Calculated properties

* surface reaction SiF4_ads → SiF3_ads + F_ads on single-crystal Ir(100): harmonic transition-state theory on r²SCAN+rVV10//rev-vdW-DF2 (remark: the same calculation in rev-vdW-DF2 missed its lab check on barriers) log10 of the forward rate constant in s⁻¹ at 200 °C 4.0, log10 of the forward rate constant in s⁻¹ at 300 °C 5.3, log10 of the forward rate constant in s⁻¹ at 400 °C 6.3, 300 °C reverse rate constant per site at unit coverages, log10(k/s⁻¹) 5.6, reactive sticking coefficient at 300 °C (log10) -7.0
* the reaction Al(CH3)3* → Al(CH3)2* + CH3* on Rh(111) precovered with 1.3 hfac per nm², 1.57 nm² cell, hfac: hexafluoroacetylacetonate: harmonic transition-state theory on r²SCAN+rVV10//rev-vdW-DF2 (remark: the same calculation in rev-vdW-DF2 missed its lab check on clean surfaces' barriers; an adsorbed state may be short-lived; the slab's lower magnetic state isn't used; may be too fast, as any rise to the separated fragments isn't counted) log10 of the forward rate constant in s⁻¹ at 200 °C 10.5, log10 of the forward rate constant in s⁻¹ at 300 °C 10.9, log10 of the forward rate constant in s⁻¹ at 400 °C 11.2
* reaction MoH2(cyclo[C(CH2CH2)CHCHCHCH])(EtCp)* → MoH2(EtCp)* + cyclo[C(CH2CH2)CHCHCHCH]* on Mo(110): harmonic transition-state theory on rev-vdW-DF2 (remark: this method missed its lab check on barriers; an adsorbate's ring lies on the surface, and has nearly left its metal) log10 of the forward rate constant in s⁻¹ at 200 °C 10.3, log10 of the forward rate constant in s⁻¹ at 300 °C 10.8, log10 of the forward rate constant in s⁻¹ at 400 °C 11.2
* loss of one H atom from adsorbed CH3CHC to the surface, forming CH2CHC* and H*, on Al-terminated Ni2Al3(10-11): harmonic transition-state theory on rev-vdW-DF2 (remark: this method missed its lab check on barriers) log10 of the forward rate constant in s⁻¹ at 200 °C 2.8, log10 of the forward rate constant in s⁻¹ at 300 °C 4.6, log10 of the forward rate constant in s⁻¹ at 400 °C 5.8, 300 °C reverse rate constant per site at unit coverages, log10(k/s⁻¹) 3.7
* reaction Ru(C6H6)(chd)* + O* → Ru(cyclo[CCHCHCHCHCH])(chd)* + OH* on Ru(0001) precovered with 7.5 O per nm², 1.59 nm² cell, chd: 1,3-cyclohexadiene: harmonic transition-state theory on optB88-vdW//rev-vdW-DF2 (remark: the same calculation in rev-vdW-DF2 missed its lab check on clean surfaces' barriers; a lower path, on which other bonds change too, may exist; may be too fast, as any rise to the separated fragments isn't counted) log10 of the forward rate constant in s⁻¹ at 200 °C, per site at unit coverages -0.8, log10 of the forward rate constant in s⁻¹ at 300 °C, per site at unit coverages 1.6, log10 of the forward rate constant in s⁻¹ at 400 °C, per site at unit coverages 3.3
* loss of one H atom from adsorbed CH3CH2CH3 to the surface, forming CH3CHCH3* and H*, on Al-terminated NiAl(100): harmonic transition-state theory on optB88-vdW//rev-vdW-DF2 (remark: the same calculation in rev-vdW-DF2 missed its lab check on barriers) log10 of the forward rate constant in s⁻¹ at 200 °C 3.5, log10 of the forward rate constant in s⁻¹ at 300 °C 4.9, log10 of the forward rate constant in s⁻¹ at 400 °C 6.0, 300 °C reverse rate constant per site at unit coverages, log10(k/s⁻¹) -0.3, reactive sticking coefficient at 300 °C (log10) -7.2
* TiSi2(131) surface step SiFI2(ad) → SiFI(ad) + I(ad) (Strukturbericht C54, Si/Ti-terminated, cell edges a < b < c): harmonic transition-state theory on optB88-vdW//rev-vdW-DF2 (remark: the same calculation in rev-vdW-DF2 missed its lab check on barriers) log10 of the forward rate constant in s⁻¹ at 200 °C 12.2, log10 of the forward rate constant in s⁻¹ at 300 °C 12.3, log10 of the forward rate constant in s⁻¹ at 400 °C 12.3, 300 °C reverse rate constant per site at unit coverages, log10(k/s⁻¹) 6.4
* CH3CHC* → CH2CHC* + H* on Al/Cu-terminated η2-CuAl(001) (axes b < c < a): harmonic transition-state theory on rev-vdW-DF2 (remark: this method missed its lab check on barriers; the barrier may be too low, as DFT didn't follow the whole path) log10 of the forward rate constant in s⁻¹ at 200 °C 1.3, log10 of the forward rate constant in s⁻¹ at 300 °C 3.2, log10 of the forward rate constant in s⁻¹ at 400 °C 4.5, 300 °C reverse rate constant per site at unit coverages, log10(k/s⁻¹) 4.8
* MoO2Br2* → MoOBr2* + O* on Mo3Si(110), Si-terminated, 3.7 N(CH3)2 nm⁻² precoverage, 1.35 nm² cell: harmonic transition-state theory on optB88-vdW//rev-vdW-DF2 (remark: the same calculation in rev-vdW-DF2 missed its lab check on clean surfaces' barriers; the layer rearranges into a higher form than its reference, and a lower one may exist; the search may have missed a lower arrangement of the layer; may be too fast, as any rise to the separated fragments isn't counted) log10 of the forward rate constant in s⁻¹ at 200 °C 7.5, log10 of the forward rate constant in s⁻¹ at 300 °C 8.5, log10 of the forward rate constant in s⁻¹ at 400 °C 9.2, log10 of the reactive uptake coefficient at 300 °C, excluding site blocking by the layer 0.0
* reaction CuI* + Al* → AlI* + Cu* on Al/Cu-terminated θ-CuAl2(101): harmonic transition-state theory on rev-vdW-DF2 (remark: this method missed its lab check on barriers) log10 of the forward rate constant in s⁻¹ at 200 °C, per site at unit coverages 9.1, log10 of the forward rate constant in s⁻¹ at 300 °C, per site at unit coverages 9.7, log10 of the forward rate constant in s⁻¹ at 400 °C, per site at unit coverages 10.1, 300 °C reverse rate constant per site at unit coverages, log10(k/s⁻¹) 10.5
* the reaction CHOH* → CH* + OH* on Sc/Si-terminated ScSi(010) (axes c < a < b): harmonic transition-state theory on r²SCAN+rVV10//rev-vdW-DF2 (remark: the same calculation in rev-vdW-DF2 missed its lab check on barriers) log10 of the forward rate constant in s⁻¹ at 200 °C 12.1, log10 of the forward rate constant in s⁻¹ at 300 °C 12.3, log10 of the forward rate constant in s⁻¹ at 400 °C 12.5, 300 °C reverse rate constant per site at unit coverages, log10(k/s⁻¹) -8.6
* surface reaction SiH2F_ads → SiH2_ads + F_ads on NiSi(010) terminated by both Ni and Si atoms (axis convention b < a < c): harmonic transition-state theory on r²SCAN+rVV10//rev-vdW-DF2 (remark: the same calculation in rev-vdW-DF2 missed its lab check on barriers; a bond is so stretched that an adsorbate may be little more than its pieces) log10 of the forward rate constant in s⁻¹ at 200 °C 8.6, log10 of the forward rate constant in s⁻¹ at 300 °C 9.3, log10 of the forward rate constant in s⁻¹ at 400 °C 9.8